Computed values

Crystal & Symmetry & Case & Theory & Remark & Result \\
\hline
O at the Σ5 (210)[001] symmetric tilt grain boundary in fcc Cu & - & interstitial, 3.5 solute atoms per nm² & PBEsol + Landauer transport & the same calculation in r2SCAN missed its lab check on pure metals' clean boundaries & ΔRA relative to the clean boundary 0.45 fΩ m²; area-specific resistance 0.590 fΩ m²; mean probability of electron backscattering at the interface 40.6 %; Landauer conductance per unit area 0.6884 ×10¹⁵ S/m² \\
InGaZnO$_4$ in a low-density amorphous state at 5.53 g/cm³ & - & O atom (neighbours Zn at 1.93 Å (which has 4 O), Zn at 2.01 Å (4 O), In at 2.17 Å (5 O), In at 2.43 Å (5 O)), quenched, defect-free, sample ID 1, 1 eV broadening applied, energy calibrant: measured ZnO peak & r²SCAN with half a core hole & not checked against measurements; a learned potential made the glass & O K-edge peak absorption cross section (single peak) 1.10 Mb \\
tetragonal ZrO$_2$ & - & Sr substitutional on Zr, under the most favourable growth conditions for the dopant, Δμ_Sr = -5.68 eV and Δμ_Zr = -8.96 eV relative to the elemental phases & r²SCAN with HSE06 band edges & not checked against measurements & formation energy at the VBM for charge state 0 3.62 eV; formation energy at the VBM for charge state -2 6.54 eV; defect formation energy E^f for a mid-gap Fermi level 0.83 eV \\
three-step thermal ALD of Mo$_3$Si with MoBr$_4$, SiCl$_4$ and H$_2$ pulses, in that order, on Si-terminated Mo$_3$Si(110) & - & doses: 10 Pa for 2 s then 100 Pa for 10 s then 100 Pa for 10 s, with 5 s purges & a mean-field microkinetic model on r²SCAN+rVV10//rev-vdW-DF2 (worse than guessing on published processes) & this model missed its lab check; growth from the precursor alone may be false; a dose's limit may be the assumed depth at some temperatures & minimum temperature of the ALD window, scanned from 50 to 400 °C 200 °C; maximum ALD window temperature in a 50–400 °C scan 300 °C \\
aqueous cleavage of the Si-Si bond of Si(SiH3)(PH2)(OH)-SiH3 (a cluster model of silicon with phosphorus) by HF2⁻ & - & 3 additional explicit water molecules, 1 M etchant, associative pathway, not the lowest path found & DLPNO-CCSD(T)/CBS//B3LYP-D4 plus ωB97M-V/SMD solvation & this method missed its lab check & ΔG‡ at 25 °C (maximum rise in G from the reactants or any prior minimum) 81.4 kJ/mol \\
amorphous SiO$_2$ with an amorphous HfO$_2$ overlayer & - & Si atom (bonded to 4 O at 1.60 to 1.65 Å; 3.4 Å from the defect's centre; 2.3 Å into the amorphous SiO2 from the interface) at interstitial H (charge +1; 2.1 Å into the amorphous SiO2 from the interface) in a stack & PBEsol ΔSCF on HSE06 geometries & atoms' shifts narrowly missed their lab check; one small model of the interface; the frozen core made Si's shifts 12% too large in test molecules; not converged with the cell's size & Si 2p binding energy shift relative to the average inside the defect-free amorphous SiO$_2$ 0.18 eV; initial-state term of the Si 2p XPS chemical shift, measured from the mean peak position within the amorphous SiO$_2$ layer of the model without the defect 0.41 eV \\
otherwise H-covered 4H-SiC(0001) & - & reaction C2H4(g) → C2H4* (addition to dangling bonds; one C atom bonds to each site) at two neighbouring top atoms (bare Si and bare Si), 0.98 nm² cell & r²SCAN+rVV10 & its electronic state is in doubt & zero-point correction to ΔE$_{rxn}$, from the separated reactants to the product 0.13 eV \\
O vacancy with added H near the interface of Al2O3 on GaN(0001) & - & a-Al$_2$O$_3$/GaN(0001) Ga-face, interface 1, 0.8 Å into the a-Al$_2$O$_3$ & DFT (r2SCAN) & one site in one model; the passivant doesn't stay bonded at the defect; includes a wider rearrangement of the stack; its depth differs with its charge; the same calculation in HSE06 missed its lab check & E$_t$ − E$_v$ (+3/+1), GaN 0.83 eV \\
a shorted capacitor of tetragonal (P4mm) BaTiO3 (001) between SrO-ended SrRuO3(001) electrodes & - & 17 cation planes thick, ending in TiO2, cubic perovskite SrRuO3 strained to fit the film, abrupt single-domain model, with Al in place of all the outermost cations at its top interface, polarized toward the top interface, planes counted from the interface that the polarization points away from & r²SCAN+rVV10 & not checked against measurements & local cation–anion polar displacement normal to the interface at cation plane 1 0.14 Å; local cation–anion polar displacement normal to the interface at cation plane 2 0.13 Å; local cation–anion polar displacement normal to the interface at cation plane 3 0.14 Å; local cation–anion polar displacement normal to the interface at cation plane 4 0.13 Å; local cation–anion polar displacement normal to the interface at cation plane 5 0.14 Å; local cation–anion polar displacement normal to the interface at cation plane 6 0.13 Å \\
the reaction CH3C(C)C* → CH2C(C)C* + H* on Ni(111) & - & - & rev-vdW-DF2 & - & d(C–H) at the transition state for the bond being cleaved 1.55 Å; rigid-slab imaginary frequency at the first-order saddle point, given as a positive number 949 cm-1; q$_{ads}$(TS), net Bader charge -0.95 e; zero-point vibrational energy correction to the forward reaction barrier -0.16 eV \\
gaseous Co(C2H4) & - & name: (ethylene)cobalt & ωB97M-V//ωB97X-D3(BJ) & a ground state's spin is unsure; spin-contaminated & Co 4s contribution to the hole orbital after ionisation without geometry relaxation 72 %; Co 3d contribution to the hole orbital after ionisation without geometry relaxation 19 %; proportion of the orbital losing an electron on vertical ionization that is not described by the free atoms' occupied shells 5 %; √⟨r²⟩ of the orbital emptied upon vertical ionization 1.7 Å \\
one Co atom on free-standing monolayer h-BN with a four-atom hole (one N and its three neighbours) whose 6 rim atoms each carry one H & - & where it lands & r²SCAN+rVV10 & this method missed its lab check & distance of the atom from the monolayer mid-plane 1.76 Å \\
AlLa$_3$ & Pm$\bar{3}$m, cubic & DFT-r2SCAN optimised crystal structure & r²SCAN with spin–orbit coupling & the lattice has imaginary phonons at 295 K in one or more functionals & ballistic conductance per unit area across the (001) plane 0.609 ×10¹⁵ S/m²; ballistic conductance per unit area across the (110) plane 0.633 ×10¹⁵ S/m²; ballistic conductance per unit area across the (111) plane 0.645 ×10¹⁵ S/m² \\
hydroxyl-covered monoclinic HfO$_2$($\bar{1}$11) with OH densities of 2.3 nm⁻² (terminal) and 2.3 nm⁻² (bridging) & - & O atom (bonded to C) of intact adsorbed tricarbonyl(2,3-dimethylbutadiene)ruthenium, adsorption density 0.76 nm⁻² & PBEsol ΔSCF on r²SCAN+rVV10 geometries & its lab check passed, but had no case like this & binding energy E$_b$ of the oxygen 1s level with respect to the vacuum level of the surface without adsorbates (calibrated to one measured line) 539.24 eV; ΔE$_B$(O 1s) relative to the substrate line 3.89 eV \\
layer of adsorbed Al(CH$_3$) on the Al-terminated γ-TiAl(110) slab & - & in-plane cell area 1.37 nm² & optB88-vdW//rev-vdW-DF2 & not checked against measurements & E$_f$ per adsorbate at 0.7 nm⁻² (average, referenced to Al(s), CH$_4$(g) and H$_2$(g)) -0.35 eV; E$_f$ per adsorbate at 4.4 nm⁻² (average, referenced to Al(s), CH$_4$(g) and H$_2$(g)) -0.32 eV; E$_f$ per adsorbate at 5.8 nm⁻² (average, referenced to Al(s), CH$_4$(g) and H$_2$(g)) -0.18 eV; E$_f$ per adsorbate at 7.3 nm⁻² (average, referenced to Al(s), CH$_4$(g) and H$_2$(g)) -0.07 eV; E$_f$ per adsorbate at 8.8 nm⁻² (average, referenced to Al(s), CH$_4$(g) and H$_2$(g)) 0.02 eV; E$_f$ per adsorbate at 9.5 nm⁻² (average, referenced to Al(s), CH$_4$(g) and H$_2$(g)) 0.15 eV \\
cyclo[C(C(C)(CH$_3$))CHCHC(CH$_3$)CHCH]_ad → cyclo[C(C(C)(CH$_3$))CHCHC(CH$_2$)CHCH]_ad + H_ad on the (0001) surface of Ru & - & - & harmonic transition-state theory on RPBE//rev-vdW-DF2 & - & decadic logarithm of the forward rate coefficient in s⁻¹ at 200 °C 6.5; decadic logarithm of the forward rate coefficient in s⁻¹ at 300 °C 7.5; decadic logarithm of the forward rate coefficient in s⁻¹ at 400 °C 8.3; log10(k$_{rev}$/s⁻¹) at 300 °C, per site at unit coverages 5.9 \\
gas-phase dissociation Si(OEt)2 → Si(OEt) + OEt & - & - & CCSD(T)//ωB97X-D3(BJ) & not checked against measurements; a structure keeps a stray imaginary mode & BDE at 0 K 4.82 eV \\
H–Si(110) (one Si–H bond per top-layer atom) & - & O atom (in C5H9O2; bonded to C, and to Si of the surface; accepting an H bond from O) of reacted acetylacetone (enol) (turned into C5H9O2 (with H from the slab, on Si)), adsorption density 0.80 nm⁻² & r²SCAN on r²SCAN+rVV10 geometries & other products may be lower & atoms-in-molecules (AIM) charge on O in the ground state -1.38 e; Bader charge of O with the core hole (hole charge included) -0.83 e; Bader electron gain ΔN of the adsorbate in response to core ionization (overestimates the transferred charge) 0.20 \\
CH$_3$NC(CH$_3$)NCH$_2$ on the Al/Ni-terminated (110) surface of NiAl & - & - & detailed balance with unit sticking on rev-vdW-DF2 & this method missed its lab check on binding energies & log10 k$_{des}$ (s⁻¹) at 200 °C -5.7; log10 k$_{des}$ (s⁻¹) at 300 °C -1.4; log10 k$_{des}$ (s⁻¹) at 400 °C 1.6 \\
the gas-phase dissociative electron attachment e⁻ + SiBr2I → SiBr2⁻ + I & - & - & B2GP-PLYP-D3(BJ)//ωB97X-D3(BJ) & not checked against measurements & thermodynamic threshold energy at 0 K 0.08 eV \\
F-loss channel forming IrF$_2$⁻ in DEA to gaseous IrF$_3$ & - & - & CCSD(T)//ωB97X-D3(BJ) & not checked against measurements & thermodynamic threshold energy at 0 K 0.29 eV \\
titanium-doped Hf$_{0.5}$Zr$_{0.5}$O$_2$ in the polar Pca2_1 phase, Ti on 12.5% of cation sites & - & coherently strained (001) film, +2% biaxial, disorder represented by one Hf$_{14}$Zr$_{14}$Ti$_4$O$_{64}$ quasirandom cell, single ferroelectric domain, 1-axis long, 3-axis parallel to the fluorite-referenced polarization & DFT (LDA) & not checked against measurements & elastic modulus C11 225 GPa; elastic modulus C22 356 GPa; elastic modulus C33 343 GPa; elastic modulus C23 104 GPa; elastic modulus C13 60 GPa; elastic modulus C12 61 GPa \\
bond-breaking step that turns adsorbed AlHBr into adsorbed AlH plus bromine adatom on Al/Sc-terminated Al$_3$Sc(111) & - & - & r²SCAN+rVV10//rev-vdW-DF2 & the same calculation in rev-vdW-DF2 missed its lab check & activation barrier relative to the adsorbed reactant 0.25 eV \\
Br-covered Mo(110) at a coverage of 14.3 Br atoms/nm², starting from the clean surface & - & reaction Br(g) → Br(surface), surface area of 0.84 nm² per cell & rev-vdW-DF2//r²SCAN+rVV10 & r2SCAN+rVV10 missed its lab check; a rebuilt layer, which a real surface needn't reach & avg. reaction energy, zero to current coverage -2.87 eV \\